First-principles data

## Cd5S3Te2 (space group Cm), neutral S-on-Cd antisite (site 4 of 5), 30-atom cell, from the pure elements
HSE results
formation energy: 2.86 eV

## Ni8Ge (space group I4/mmm), neutral V_Ni (next to 1 Ge and 11 Ni), 27-atom cell, Ge-rich growth conditions
PET-OMat-S (machine-learned potential) results
formation energy: 1.37 eV

## Ti3Mo2Pt (space group P4/mmm), neutral Pt-on-Mo antisite, 24-atom cell, from the pure elements
r2SCAN+D3(BJ)-ATM results
formation energy: -2.57 eV

## Cd6S5Se (space group Pmmm), neutral Cd vacancy (site 3 of 4), 24-atom cell, from the pure elements
GGA-PBEsol results
formation energy: 2.41 eV

## V4MoCr3 (space group Pmmm), neutral Cr_Mo, vs. pure elements, 32 atoms/cell
GGA-PBEsol results
formation energy: 0.00 eV

## La8SnSb3Te4 (space group R-3m), neutral Sb_Te (site 1 of 2), vs. pure elements, 32 atoms/cell
PET-OMAD-S (machine-learned potential) results
remark: doubtful: it relaxed to a cell whose proportions differ from the given one's by over 8%
formation energy: 0.81 eV

## Pd3CuO6 (space group R3), neutral Cu_Pd (site 1 of 3), vs. pure elements, 40 atoms/cell
DFT-LDA results
remark: doubtful: it includes the strain energy of another functional's geometry
formation energy: -0.09 eV

## Fe6GaGe (space group P-6m2), neutral V_Fe (site 2 of 2), vs. pure elements, 24 atoms/cell
HSE results
remark: doubtful: it includes the strain energy of another functional's geometry
formation energy: 0.51 eV

## Rb2SrCaAs2 (space group P-4m2), neutral V_Ca, vs. pure elements, 24 atoms/cell
GGA-PBEsol results
formation energy: 3.71 eV

## Au5Ag4Zn4 (space group P-1), neutral V_Au (next to 8 Au and 4 Zn), vs. pure elements, 26 atoms/cell
PET-OMat-S (machine-learned potential) results
formation energy: 0.52 eV

## LaZnAsN (space group P63mc), neutral N-on-As antisite, 32-atom cell, from the pure elements
GGA-PBEsol results
formation energy: 1.39 eV

## V3P (space group I-4), neutral H_i, vs. pure elements, 32 atoms/cell
GGA-PBEsol results
formation energy: -0.34 eV

## Ti2RhNiSb2 (space group R3m), neutral V_Ni, vs. pure elements, 24 atoms/cell
optB88-vdW results
remark: doubtful: it includes the strain energy of another functional's geometry
formation energy: 0.79 eV

## Zr5In3 (space group P63/mcm), neutral V_In, 32-atom cell, In-rich growth conditions
HSE results
remark: doubtful: it includes the strain energy of another functional's geometry
formation energy: 3.10 eV

## Sn4Ge9Si3 (space group P1), neutral Si interstitial, 32-atom cell, from the pure elements
r²SCAN results
remark: doubtful: a label or description may not fit the structure that was computed
formation energy: 2.59 eV

## In3Al3PSb5 (space group P3m1), neutral In_Sb (site 2 of 5), vs. pure elements, 36 atoms/cell
GGA-PBEsol results
remark: doubtful
formation energy: 1.79 eV

## Fe6Ga2B (space group P31m), neutral Fe vacancy (9-fold site), 27-atom cell, from the pure elements
HSE results
remark: doubtful: it includes the strain energy of another functional's geometry
formation energy: 1.30 eV

## Ta2O5 (space group Cmcm), neutral V_O (site 2 of 3), 42-atom cell, O-rich growth conditions
r²SCAN results
formation energy: 5.87 eV

## CdZnIn4O8 (space group R3m), neutral H_i, vs. pure elements, 28 atoms/cell
r²SCAN results
formation energy: 0.24 eV

## BaPtZn3 (space group I4mm), neutral V_Zn (5-fold site), vs. pure elements, 25 atoms/cell
DFT-LDA results
remark: doubtful: it includes the strain energy of another functional's geometry
formation energy: 0.49 eV

## Mg3YCu8 (space group Cm), neutral Mg_Cu (site 4 of 4), vs. pure elements, 36 atoms/cell
DFT-LDA results
remark: doubtful: it includes the strain energy of another functional's geometry
formation energy: 0.20 eV

## HfZrMoN3 (space group P-6m2), neutral V_Mo, vs. pure elements, 48 atoms/cell
vdW-DF-cx results
remark: doubtful: it includes the strain energy of another functional's geometry
formation energy: 0.77 eV

## ZrSe2Br2 (space group C2/m), neutral Se vacancy (site 2 of 2), 30-atom cell, from the pure elements
MACE-MPA-0+D3(BJ) (machine-learned potential) results
formation energy: 0.67 eV

## TaMoCN (space group P-3m1), neutral Ta_Mo, vs. pure elements, 32 atoms/cell
r²SCAN results
formation energy: -0.91 eV

## Pb3CdSnS5 (space group Cm), neutral H_i, vs. pure elements, 30 atoms/cell
GGA-PBEsol results
formation energy: 1.21 eV

## Ta3WS7Se (space group Cm), neutral V_Ta (site 3 of 3), vs. pure elements, 36 atoms/cell
PET-OMat-S (machine-learned potential) results
remark: doubtful: it includes the strain energy of another functional's geometry
formation energy: 5.58 eV

## Sn2Si6C7Ge (space group Cm), neutral V_Sn (site 2 of 2), vs. pure elements, 32 atoms/cell
PET-OMAD-S (machine-learned potential) results
formation energy: 4.29 eV

## SrPdP (space group P-6m2), neutral Sr vacancy, 24-atom cell, from the pure elements
r²SCAN results
remark: doubtful
formation energy: 4.31 eV

## Ca2Cu3NiAs4 (space group P-4m2), neutral V_Cu (5-fold site), vs. pure elements, 30 atoms/cell
r2SCAN+SOC results
remark: doubtful: it includes the strain energy of another functional's geometry
formation energy: 0.20 eV

## In5N2P3 (space group Cm), neutral V_In (site 2 of 5), vs. pure elements, 30 atoms/cell
DFT-LDA results
remark: doubtful: it includes the strain energy of another functional's geometry
formation energy: 2.67 eV

## Ba2SiSe5 (space group Cm), neutral Se_Si, vs. pure elements, 32 atoms/cell
r2SCAN+SOC results
remark: doubtful: it includes the strain energy of another functional's geometry
formation energy: 2.82 eV

## TiPt2Ga (space group Pmmn), neutral Ga_Ti, vs. pure elements, 32 atoms/cell
PET-OMat-S (machine-learned potential) results
formation energy: 1.70 eV